Simulation summary

| Crystal | Space group | System | Method | Remark | Result |
|---|---|---|---|---|---|
| trigonal Ge3Si5 | P3m1 | P at the Ge position (site 3 of 3), 1 in every 12 substituted | MACE-MPA-0 (machine-learned potential) | - | ΔE_sub -0.21 eV |
| orthorhombic TiSnS4 | Imma | In at the Sn position, 1 in every 6 substituted | GGA-PBE | doubtful: it includes the strain energy of another functional's geometry | ΔE_sub -0.07 eV |
| zinc-blende tin carbide | - | Ga at the Sn position, 1 in every 16 substituted | r2SCAN meta-GGA | doubtful | doped-site bond distance d_avg, averaged over the 4 nearest neighbours 2.080 angstrom |
| hexagonal TiNbN2 | P-6m2 | (11-20) facet, d_slab = 8.7 Å | GGA-PBEsol | - | computed E_g 0.00 eV |
| monoclinic SiGe2N4 | P2_1/m | - | DFT-LDA | doubtful: it includes the strain energy of another functional's geometry | formation energy per atom -0.68 eV atom⁻¹ |
| tetragonal TiNbRh5Cu2Al5 | P4mm | - | GGA-PBE | doubtful: it includes the strain energy of another functional's geometry | formation energy per atom -0.70 eV atom⁻¹ |
| Mg2ZnO3 | Cmc21 | - | GGA-PBE | - | density 3.665 g/cc; average nearest-neighbor distance ⟨d_NN⟩ 1.988 angstrom; lattice constant a 9.881 angstrom; b 5.703 angstrom; unit cell dimension c 5.210 angstrom; Zn–neighbour distance averaged over the 4 closest atoms 2.013 angstrom |
| FeB-type TiSi | Pnma | (100) surface, 12.9 Å film | PW91 | - | workfunction 2.68 eV |